Calculated properties

Calculations on Bi4MgS7 (P-3m1, #164) with r2SCAN+rVV10 yield a density of 6.06 g/cm³, an energy above competing phases of 44 meV/atom and a cohesive energy of 3.41 eV/atom.
With G0W0 with spin-orbit coupling, we obtain for Na2AgAuO2 (Fmmm, #69) a calculated band gap of 2.76 eV.